K at the Σ5 (310)[001] symmetric tilt grain boundary in fcc Au, substituting on the most compressed Au site, one solute atom per 0.54 nm² by r2SCAN (remark: this method missed its lab check) -> segregation energy from substitutional solution in bulk gold (negative when the solute is bound) -0.54 eV